Computed values

transition-state theory on optB88-vdW//r²SCAN+rVV10 run on hydroxylated monoclinic ZrO2(-111) facet bearing 4.5 bridging OH groups per square nanometer, reaction [C2H5O]* + MoCl5 → Cl* + [C2H5O]MoCl4 at a full inhibitor layer of ethanol (bound by EtOH + OH* → C2H5O* + H2O; 4.5 per nm²), A = 1.33 nm², P = 10 Pa (remark: not checked against measurements; from a constrained structure, not a true saddle; the top may be a constrained point on the way into the layer; with estimated vibrations) finished: Arrhenius activation energy of the reaction from the adsorbed state (400 °C) = 0.22 eV, log10 of the rate constant of the reaction from the adsorbed state in s⁻¹ (400 °C) = 10.4, log10 of the reaction probability per collision (400 °C) = -1.5
transition-state theory on optB88-vdW//r²SCAN+rVV10 run on clean CoSi2(111) surface with Si-Co-Si trilayer termination, reaction MoCl5 → MoCl4* + Cl* at a full inhibitor layer of butanethiol (bound by BuSH → C4H9S* + H*; 3.6 per nm²), A = 1.10 nm², P = 10 Pa (remark: not checked against measurements; each molecule is taken to wait as the bound ion; from a constrained structure, not a true saddle; the adsorbed precursor is ionized, so this holds only at about one per cell; with estimated vibrations) finished: Arrhenius activation energy of the reaction from the adsorbed state (400 °C) = 0.34 eV, log10 of the rate constant of the reaction from the adsorbed state in s⁻¹ (400 °C) = 8.6, log10 of the forward rate per site in s⁻¹, ignoring the reverse reaction (400 °C) = 4.1
transition-state theory on rev-vdW-DF2//r²SCAN+rVV10 run on clean TiN(100), reaction [C4H9S]* + RuCpEt(CO)2 → [C4H9S]Ru(C5H5)Et(CO)* + CO (RuCpEt(CO)2 = dicarbonyl(cyclopentadienyl)(ethyl)ruthenium) at a full inhibitor layer of butanethiol (bound by BuSH → C4H9S* + ½ H2; 5.6 per nm²), less one molecule per cell,, A = 1.78 nm², P = 10 Pa (remark: not checked against measurements; a higher saddle may lie on the way; from a constrained structure, not a true saddle; its electronic state is in doubt; the reference layer relaxed to a lower form; with estimated vibrations) finished: Arrhenius activation energy of the reaction from the adsorbed state (250 °C) = 3.41 eV, log10 of the rate constant of the reaction from the adsorbed state in s⁻¹ (250 °C) = -20.9
r²SCAN+rVV10 run on bare Mo(110), reaction ZnEt2 → C4H9Zn* + H* (by C-H scission; ZnEt2 = diethylzinc) at a full inhibitor layer of butanethiol (bound by BuSH → C4H9S* + ½ H2; 5.9 per nm²), 1.54 nm² cell (remark: the inhibitors move aside, over an unknown barrier) finished: reacting C-H distance at the transition state = 1.49 Å, reacting H-Mo distance at the transition state = 1.85 Å, reacting C-Mo distance at the transition state = 2.16 Å
r²SCAN+rVV10 run on amorphous WO3 with 4.1 OH/nm² (model of the native oxide on W), reaction Ru(tmm)(CO)3 → Ru(tmm)(CO)2* + CO (Ru(tmm)(CO)3 = tricarbonyl(trimethylenemethane)ruthenium) at a full inhibitor layer of 3-hexyne (bound by hexyne + H* → C6H11*; 2.7 per nm²), less one molecule per cell,, supercell area of 1.46 nm² (remark: not checked against measurements; from a constrained structure, not a true saddle; one patch of a glass that a learned potential made) finished: transition-state energy (relative to the separated reactants) = 1.26 eV, activation barrier (from the adsorbed state) = 1.99 eV, shift of the transition-state energy by the inhibitor (inhibited less uninhibited surface, each at its best site) = 0.33 eV
transition-state theory on rev-vdW-DF2//r²SCAN+rVV10 run on amorphous Si3N4 film surface with NH2 and NH site densities of 4.3 and 4.3 nm⁻², respectively, bis(ethylcyclopentadienyl)ruthenium adsorbed on a full inhibitor layer of (3-aminopropyl)triethoxysilane (bound by APTES → SiC9H22NO3* + H*; 1.7 per nm²), less one molecule per cell,, A = 1.16 nm², P = 10 Pa (remark: not checked against measurements; one patch of a glass that a learned potential made; the slab has a lower form; with estimated vibrations) finished: log10 of the equilibrium fractional coverage by the intact molecule, ignoring reactions (250 °C) = -4.9
optB88-vdW//r²SCAN+rVV10 run on amorphous HfO2 film surface with an areal OH density of 6.7/nm², reaction O-H* + GaMe3 → O-GaMe2* + CH4 (GaMe3 = trimethylgallium) at a full inhibitor layer of aniline (bound by aniline + OH* → C6H6N* + H2O; 4.2 per nm²), supercell area of 1.19 nm² (remark: not checked against measurements; one patch of a glass that a learned potential made) finished: transition-state energy (relative to the separated reactants) = 0.79 eV, activation barrier (from the adsorbed state) = 1.43 eV, shift of the transition-state energy by the inhibitor (inhibited less uninhibited surface, each at its best site) = 1.30 eV, reaction energy (from the separated reactants to the adsorbed products) = -1.16 eV, reaction energy (from the separated reactants to the separated products) = -0.97 eV
optB88-vdW//r²SCAN+rVV10 run on wurtzite-phase ZnO(0001) hydroxylated to a coverage of 5.6 bridge-bonded OH per nm², reaction MoO2Cl2 → MoO2Cl* + Cl* at a full inhibitor layer of (dimethylamino)trimethylsilane (bound by SiMe3(NMe2) + H* → SiC3H9* + C2H7N; 2.8 per nm²), less one molecule per cell,, supercell area of 1.44 nm² (remark: not checked against measurements; the polar slab has an unscreened field) finished: transition-state energy (relative to the separated reactants) = -1.80 eV, activation barrier (from the adsorbed state) = 0.44 eV, shift of the transition-state energy by the inhibitor (inhibited less uninhibited surface, each at its best site) = 1.33 eV, reaction energy (from the separated reactants to the adsorbed products) = -2.51 eV
r²SCAN+rVV10 run on Si0.5Ge0.5(100)-(2×1), with one H on each dimer atom, reaction Ge-H* + GeCl4 → Ge-GeCl3* + HCl, 1.22 nm² cell (remark: one random arrangement of the alloy) finished: length of the new Ge-Ge bond in the product = 2.43 Å
rev-vdW-DF2//r²SCAN+rVV10 run on W(110) (clean surface), H2O adsorbed on a full inhibitor layer of N,N-dimethylaniline (bound by PhNMe2 → C8H10N* + ½ H2; 2.0 per nm²), supercell area of 1.48 nm² (remark: r2SCAN+rVV10 missed its lab check on layers' densities and losses) finished: molecular adsorption energy (negative if bound) = -0.23 eV
transition-state theory on r²SCAN+rVV10 run on disordered RuO2 layer on Ru(0001), with 3.8 OH per nm² (a model of ruthenium's native oxide), carrying the product of WF6 → WF5* + F* (with further changes of bonds), H2 adsorbed, 1.57 nm² cell (remark: not checked against measurements; one patch of a glass that a learned potential made; the precursor's own reaction is doubtful) finished: log10 of the rate constant of molecular desorption in s⁻¹ (350 °C) = 13.1, log10 of the rate constant of molecular desorption in s⁻¹ (450 °C) = 13.0
transition-state theory on r²SCAN+rVV10 run on amorphous SiO2 film surface with an areal OH density of 4.1/nm², reaction O-H* + HfCl4 → O-HfCl3* + HCl at a full inhibitor layer of octylphosphonic acid (bound by OctPO3H2 + OH* → PC8H18O3* + H2O; 4.1 per nm²), less one molecule per cell,, A = 1.45 nm², P = 10 Pa (remark: not checked against measurements; from a constrained structure, not a true saddle; one patch of a glass that a learned potential made; the reference layer relaxed to a lower form; the slab has a lower form; the top may be a constrained point on the way into the layer; with estimated vibrations) finished: log10 of the prefactor of the reaction from the adsorbed state in s⁻¹ (250 °C) = 12.1, log10 of the rate constant of the reaction from the adsorbed state in s⁻¹ (250 °C) = 8.6
r²SCAN+rVV10 run on Ru(0001) surface with a full monolayer of hydrogen adsorbed at fcc sites, reaction Hf(MeCp)2Me(OMe) → Hf(MeCp)2(OMe)* + Me* (Hf(MeCp)2Me(OMe) = methoxo(methyl)bis(methylcyclopentadienyl)hafnium), supercell area of 1.01 nm² (remark: this method missed its lab check on barriers; from a constrained structure, not a true saddle) finished: transition-state energy (relative to the separated reactants) = -0.03 eV
transition-state theory on HSE06-D3(BJ)//r²SCAN+rVV10 run on amorphous Al2O3 film surface with an areal OH density of 7.2/nm², reaction O-H* + AlMe2(OiPr) → O-AlMe2* + iPrOH (AlMe2(OiPr) = isopropoxodimethylaluminium) at a full inhibitor layer of aniline (bound by aniline + OH* → C6H6N* + H2O; 4.5 per nm²), less one molecule per cell,, A = 1.11 nm², P = 10 Pa (remark: not checked against measurements; from a constrained structure, not a true saddle; one patch of a glass that a learned potential made; the slab has a lower form; the top may be a constrained point on the way into the layer; with estimated vibrations) finished: log10 of the rate constant of the reaction from the adsorbed state in s⁻¹ (250 °C) = 1.1
transition-state theory on optB88-vdW//r²SCAN+rVV10 run on Ge(100)-(2×1), with one H on each dimer atom, HfCl4 adsorbed, 1.28 nm² cell, gas at 10 Pa (remark: not checked against measurements) finished: log10 of the equilibrium fractional coverage by the intact molecule, ignoring reactions (250 °C) = -7.1
transition-state theory on rev-vdW-DF2//r²SCAN+rVV10 run on Cu(111) (clean surface), reaction HfCl4 → HfCl4* (between the inhibitors) at a full inhibitor layer of p-toluidine (bound by toluidine → C7H8N* + ½ H2; 4.0 per nm²), less one molecule per cell,, A = 1.48 nm², P = 10 Pa (remark: not checked against measurements; from a constrained structure, not a true saddle; the inhibitors move aside, over an unknown barrier; the top may be a constrained point on the way into the layer; with estimated vibrations) finished: Arrhenius activation energy of the reaction from the adsorbed state (250 °C) = 0.68 eV, log10 of the rate constant of the reaction from the adsorbed state in s⁻¹ (250 °C) = 6.6, log10 of the reverse rate constant in s⁻¹ (250 °C) = -3.6, log10 of the reaction probability per collision (250 °C) = -6.8